DFT results

alpha-alumina (R3̄c, No. 167), point defect N(O), on 1 of 24 sublattice sites; PBE+D3(BJ); net spin magnetization integrated over the cell: 1 μ_B; maximum local spin moment: 0.884 μ_B
α-Ti₃Au(111), 9.3 Å thick film; PBEsol; average distance from each atom to its closest neighbor: 2.805 angstrom; film thickness measured between the outermost atomic centers: 6.934 angstrom; shortest interatomic distance d_min: 2.802 angstrom